DFT results

1. RbAs₄O₆I (P6/mmm): r2SCAN+rVV10 density 4.53 g/cm³, energy above competing phases -47 meV/atom, cohesive energy 4.05 eV/atom